Crystal & Space group & System & Method & Result \\
\hline
CoGe & No. 221 & (110) face, 10.2 Å film & AM05 & electronic density of states near the Fermi level (within about 0.2 eV) 0.732 states/eV per atom; spin polarisation near the Fermi level -1.53 %; maximum site-projected spin moment 0.546 μ_B \\
delta-MoN & No. 186 & W at the Mo position (site 1 of 2), 1 in 16 & DFT-r2SCAN & electronic density of states near the Fermi level (within about 0.4 eV) 0.375 states/eV per atom \\